[r2SCAN+rVV10] polar orthorhombic (Pca21) Hf0.5Zr0.5O2 with Gd on 6.25% of the cation sites and compensating vacancies on 1.56% of the O sites, (111) film at 0% biaxial strain, one quasi-random Hf15Zr15Gd2O63 cell: ECN(Gd) = 6.4, mean bond length at Gd sites = 2.294 angstrom, ECN(Hf) = 6.7, mean bond length at Hf sites = 2.132 angstrom, ECN(Zr) = 6.6, mean bond length at Zr sites = 2.142 angstrom
[r2SCAN+rVV10] antipolar Pbca Hf₀.₅Zr₀.₅O₂ co-doped with 6.25% Gd and 6.25% Ga on the cation sublattice and charge-compensated by 3.12% vacancies on the O sublattice, stress-free, one quasi-random Hf14Zr14Gd2Ga2O62 cell: ECN(Gd) = 6.8, mean bond length at Gd sites = 2.318 angstrom, ECN(Hf) = 6.7, mean bond length at Hf sites = 2.129 angstrom, ECN(Zr) = 6.5, mean bond length at Zr sites = 2.135 angstrom
[r2SCAN+rVV10] Hf₀.₅Zr₀.₅O₂ in the monoclinic P21/c phase with cation-site fractions of 12.5% Gd and 6.25% Ge and a compensating O-site vacancy fraction of 3.12%, stress-free, one quasi-random Hf13Zr13Gd4Ge2O62 cell: ECN(Gd) = 6.3, mean bond length at Gd sites = 2.286 angstrom, ECN(Hf) = 6.4, mean bond length at Hf sites = 2.116 angstrom, ECN(Zr) = 6.5, mean bond length at Zr sites = 2.137 angstrom
[r2SCAN+rVV10] ZrO₂ in the monoclinic P21/c phase with cation-site fractions of 6.25% Gd and 3.12% Ge and a compensating O-site vacancy fraction of 1.56%, stress-free, one quasi-random Zr29Gd2GeO63 cell: ECN(Gd) = 6.6, mean bond length at Gd sites = 2.289 angstrom, ECN(Zr) = 6.6, mean bond length at Zr sites = 2.139 angstrom, ECN(Ge) = 4.6, mean bond length at Ge sites = 1.855 angstrom
[r2SCAN+rVV10] Gd-doped tetragonal (P42/nmc) HfO₂ with Gd on 6.25% of cation sites and compensating vacancies on 1.56% of O sites, clamped to the polar phase's (001) plane at +1% biaxial strain, in its own lowest orientation, one quasi-random Hf30Gd2O63 cell (remark: the tetragonal cell is distorted, and is tetragonal only on average): ECN(Gd) = 6.9, mean bond length at Gd sites = 2.303 angstrom, ECN(Hf) = 6.4, mean bond length at Hf sites = 2.109 angstrom, ECN(O) = 3.3, mean bond length at O sites = 2.117 angstrom
[r2SCAN+rVV10] Gd:ZrO₂ in the antipolar Pbca phase, 6.25 cation% Gd, with compensating V_O on 1.56% of O sites, stress-free, one quasi-random Zr30Gd2O63 cell: ECN(Gd) = 6.4, mean bond length at Gd sites = 2.293 angstrom, ECN(Zr) = 6.7, mean bond length at Zr sites = 2.147 angstrom, ECN(O) = 3.4, mean bond length at O sites = 2.151 angstrom
[r2SCAN+rVV10] polar orthorhombic (Pca21) ZrO₂ with Gd on 6.25% of the cation sites and compensating vacancies on 1.56% of the O sites, clamped to the polar phase's (111) plane at -2% biaxial strain, in its own lowest orientation, one quasi-random Zr30Gd2O63 cell (remark: the best-oriented polar phase is strongly distorted): ECN(Gd) = 7.5, mean bond length at Gd sites = 2.344 angstrom, ECN(Zr) = 6.6, mean bond length at Zr sites = 2.136 angstrom, ECN(O) = 3.4, mean bond length at O sites = 2.145 angstrom
[r2SCAN+rVV10] polar orthorhombic (Pca21) Hf0.5Zr0.5O2 with Gd on 12.5% of the cation sites and Nb on 12.5% of the cation sites, stress-free, one quasi-random Hf12Zr12Gd4Nb4O64 cell: ECN(Gd) = 6.7, mean bond length at Gd sites = 2.286 angstrom, ECN(Hf) = 6.7, mean bond length at Hf sites = 2.134 angstrom, ECN(Zr) = 6.7, mean bond length at Zr sites = 2.146 angstrom
[r2SCAN+rVV10] gadolinium- and silicon-doped Pca2_1 HfO₂ with the two dopants on 12.5% and 6.25% of the cation sites respectively and 3.12% of the O sites vacant for charge compensation, stress-free, one quasi-random Hf26Gd4Si2O62 cell (remark: the polar phase is strongly distorted): ECN(Gd) = 6.8, mean bond length at Gd sites = 2.317 angstrom, ECN(Hf) = 6.2, mean bond length at Hf sites = 2.113 angstrom, ECN(Si) = 4.0, mean bond length at Si sites = 1.661 angstrom
[r2SCAN+rVV10] monoclinic (P21/c) Hf0.5Zr0.5O2 with Y on 3.12% of the cation sites, Gd on 3.12% of the cation sites and compensating vacancies on 1.56% of the O sites, stress-free, one quasi-random Hf15Zr15YGdO63 cell: ECN(Gd) = 6.7, mean bond length at Gd sites = 2.289 angstrom, ECN(O) = 3.4, mean bond length at O sites = 2.137 angstrom
[r2SCAN+rVV10] HfO₂ + 6.25 at.% Gd + 6.25 at.% Nb (cation basis), orthorhombic Pbca, antipolar, stress-free, one quasi-random Hf28Gd2Nb2O64 cell: ECN(Gd) = 6.8, mean bond length at Gd sites = 2.288 angstrom, ECN(Hf) = 6.8, mean bond length at Hf sites = 2.134 angstrom, ECN(Nb) = 6.7, mean bond length at Nb sites = 2.053 angstrom